First-principles data

DFT (r2SCAN) gives FeTlCs2F6 [No. 225] (remark: doubtful: it includes the strain energy of another functional's geometry) a formation energy per atom of -2.71 eV/atom. SevenNet-l3i5 (machine-learned potential) gives Au2AsPO8 [No. 5] a formation energy per atom of -1.00 eV/atom. PBE+D4 predicts that ordered Hg0.5Cd0.5S0.5Te0.5 [No. 156] has a formation energy per atom of -0.26 eV/atom. MACE-MPA-0 (machine-learned potential) gives CeOTe [No. 216] a formation energy per atom of -1.37 eV/atom. PBE+D3(BJ) predicts that ZrSeTe [No. 156] has a formation energy per atom of -1.11 eV/atom. AM05 predicts that Ta4Si3Ge [Pmmm] (remark: doubtful: it includes the strain energy of another functional's geometry) has a formation energy per atom of -0.28 eV/atom. LAK predicts that TaZrSi2 [No. 26] (remark: doubtful: it includes the strain energy of another functional's geometry) has a formation energy per atom of -0.62 eV/atom. DFT (PBE) gives Pb2SbI [No. 123] a formation energy per atom of -0.16 eV/atom. PET-MAD-S 1.6 (machine-learned potential) predicts that AlPN2 [No. 187] (remark: doubtful: it includes the strain energy of another functional's geometry) has a formation energy per atom of 0.01 eV/atom. DFT (PBEsol) predicts that SnZr2Pb3O9 [No. 6] has a formation energy per atom of -2.21 eV/atom. PBE+rVV10L gives Ru4Ge3C [No. 146] (remark: doubtful: it includes the strain energy of another functional's geometry) a formation energy per atom of 0.05 eV/atom. DFT (r2SCAN) gives CoNi3Si4 [Pm] (remark: doubtful: it includes the strain energy of another functional's geometry) a formation energy per atom of -0.47 eV/atom. LAK predicts that CuPt-ordered GaSb0.5As0.5 [No. 160] (remark: doubtful: it includes the strain energy of another functional's geometry) has a formation energy per atom of -0.35 eV/atom. DFT (PBE) gives ordered KPbP0.5Sb0.5 [No. 156] a formation energy per atom of -0.28 eV/atom. MS2 gives TiPbBr6 [No. 149] (remark: doubtful: it includes the strain energy of another functional's geometry) a formation energy per atom of -1.19 eV/atom. DFT (PBE) predicts that Pb2SnLa [No. 123] has a formation energy per atom of -0.49 eV/atom.